Simulation summary

According to DFT-PBEsol, the (101) face of tetragonal V8Cr (space group I4/mmm) (film thickness 8.4 Å) has a DOS near EF (about ±0.2 eV) of 1.459 states/eV per atom.

According to DFT-PBEsol, the (100) face of tetragonal MoPt3 (space group I4/mmm) (film thickness 3.9 Å) has a DOS near EF (about ±0.2 eV) of 1.218 states/eV per atom.

According to mBEEF, the (100) face of tetragonal TiRh2Al (space group I4/mmm) (film thickness 6.2 Å) has a DOS near EF (about ±0.2 eV) of 0.891 states/eV per atom.

According to r2SCAN-L, orthorhombic Ba2CuO3 (space group Immm) has a DOS near EF (about ±0.2 eV) of 0.120 states/eV per atom.